Calculated properties

LaZn3Ge in Cmcm was studied in r²SCAN, where its C11 equals 125 GPa, its C12 equals 67.7 GPa, its C13 equals 51.7 GPa, its C22 equals 117 GPa, its C23 equals 60.5 GPa and its C33 equals 140 GPa.

monoclinic CoMgF₅ in C2/c was studied in r2SCAN+U, where its C44 equals -20.6 GPa, its C55 equals 64.8 GPa, its C66 equals 8.4 GPa, its C15 equals 55.1 GPa, its C25 equals -25.0 GPa and its C35 equals -11.2 GPa.

Sn5(PO4)6 in R-3 was studied in r²SCAN, where its C15 equals 0.9 GPa.

Within r²SCAN, triclinic Mo₂CuYO₈ in P1 is found to have a C24 of 9.3 GPa, a C25 of 16.6 GPa, a C26 of -28.9 GPa, a C34 of 6.5 GPa, a C35 of -17.3 GPa and a C36 of -18.7 GPa.